Calculated properties

Formula; Symmetry; System; Method; Remark; Specific surface energy [J/m^2]; measured
WMo2Si6; C222; (001) surface, 6.6 Å film; PBE; doubtful: it includes the strain energy of another functional's geometry; 1.97; -
SnO2; P3_121; (0001) slab, slab thickness = 6.3 Å; PBEsol; -; 0.81; -
TiSiO4; Cmmm; (010) slab, slab thickness = 6.3 Å; PBEsol; -; 0.85; -
chalcopyrite ZnGeAs2; I-42d; (110) slab, slab thickness = 4.0 Å; PBE; doubtful: it includes the strain energy of another functional's geometry; 0.45; -
gamma-TiCu; P4/nmm; (001) surface, 17.5 Å film; PBE; doubtful: it includes the strain energy of another functional's geometry; 2.50; -
orthorhombic SrSnO3; Pnma; (100) slab, slab thickness = 5.8 Å; PBEsol; doubtful: it includes the strain energy of another functional's geometry; 1.13; -
W2MoSi6; Fmmm; (100) slab, slab thickness = 9.1 Å; PBE; -; 2.23; -
Zn2CdS3; Cmc2_1; (100) slab, slab thickness = 5.9 Å; Stillinger-Weber (force field); -; 1.13; -
L10 NiFe; -; (101) slab, slab thickness = 6.2 Å; EAM (force field); -; 1.54; -
CSi3; P3m1; (11-20) slab, slab thickness = 10.1 Å; MACE-MPA-0 (machine-learned potential); -; 0.79; -
ordered In0.5Ga0.5N; Pmc2_1; (010) slab, slab thickness = 11.7 Å; PW91; doubtful: it includes the strain energy of another functional's geometry; 1.48; -
Mn2Fe2Co; C2/m; (100) slab, slab thickness = 11.5 Å; RPBE; doubtful: it includes the strain energy of another functional's geometry; 2.54; -
CrB; Cmcm; (001) surface, 8.7 Å film; PBEsol; -; 4.29; -
BaSrHfZrO6; I-4; (100) surface, 11.7 Å film; PBE; -; 1.08; -
Sn2GeSeTe2; P3m1; (11-20) surface, 8.5 Å film; PBEsol; -; 0.32; -
Zr3Ta2C5; R-3m; (100) slab, slab thickness = 8.4 Å; r2SCAN; doubtful: it includes the strain energy of another functional's geometry; 4.26; -
TaW2; Fmmm; (010) slab, slab thickness = 11.5 Å; EAM (force field); -; 2.35; -
AgGaO2; P3m1; (11-20) slab, slab thickness = 9.4 Å; PBE; doubtful: it includes the strain energy of another functional's geometry; -0.01; -
CuCrS2; R3m; (11-20) surface, 5.2 Å film; PBE; doubtful: it includes the strain energy of another functional's geometry; 0.66; -
rutile-type ZrO2; -; (001) slab, slab thickness = 6.5 Å; PBE; doubtful: it includes the strain energy of another functional's geometry; 1.39; ZrO2 (monoclinic, P21/c): mean surface energy 2.9 J/m² (surface enthalpy, hydrated surface, averaged over facets, calorimetry on nanoparticles)
Cd2SeTe; P4/nmm; (100) surface, 6.3 Å film; PBEsol; -; 0.55; -
TiO2; Pnma; (001) slab, slab thickness = 4.5 Å; PBE; doubtful: it includes the strain energy of another functional's geometry; 0.65; TiO2 (rutile, P42/mnm): mean surface energy 2.2 J/m² (anhydrous surface)
CoNi4Al5; P4/m; (110) surface, 13.7 Å film; EAM (force field); -; 2.49; -
WPtPd; Imm2; (100) slab, slab thickness = 4.1 Å; r2SCAN; doubtful: it includes the strain energy of another functional's geometry; 2.54; -
trirutile-type MgTa2O6; -; (001) slab, slab thickness = 13.8 Å; PBEsol; -; 2.27; -
orthorhombic NiGe; -; (100) slab, slab thickness = 10.6 Å; r2SCAN; doubtful: it includes the strain energy of another functional's geometry; 1.96; -
TiOF; R-3m; (0001) slab, slab thickness = 5.8 Å; MACE-MPA-0 (machine-learned potential); -; -0.24; -
L10 MnGa; -; (110) slab, slab thickness = 11.3 Å; PW91; doubtful: it includes the strain energy of another functional's geometry; 1.27; -
AgCu2Al3O6; C2/m; (100) surface, 12.9 Å film; PBEsol; -; 2.81; -
BeGeAs2; R3m; (11-20) slab, slab thickness = 3.8 Å; MACE-MPA-0 (machine-learned potential); -; 0.61; -
ω-Ti; -; (11-20) slab, slab thickness = 11.3 Å; PBE; doubtful: it includes the strain energy of another functional's geometry; 2.06; Ti (phase not stated): mean surface energy 1.7 J/m² (high temperature, printed temperature unit doubtful)
KI; Fm-3m; (001) slab, slab thickness = 10.8 Å; PW91; doubtful: it includes the strain energy of another functional's geometry; 0.08; surface energy 0.139 J/m² ((001) face, extrapolated to 0 K, cleavage or contact angle)